DFT results

| Crystal | System | Functional | Remark | Reaction energy (from the separated reactants to the adsorbed products) [eV] |
|---|---|---|---|---|
| amorphous HfO2 surface with an OH density of 6.7 nm⁻² | reaction Hf(NMe2)4 → HfC8H24N4(H)* (in which the surface's O-H bond parts, with what it took from the surface in brackets; Hf(NMe2)4 = tetrakis(dimethylamido)hafnium) at a full inhibitor layer of (3-aminopropyl)triethoxysilane (bound by APTES + H* → SiC7H18NO2* + C2H6O; 1.7 per nm²), less one molecule per cell,, supercell area of 1.19 nm² | rev-vdW-DF2//r2SCAN+rVV10 | not checked against measurements; one patch of a glass that a learned potential made; the reference layer relaxed to a lower form | -2.01 |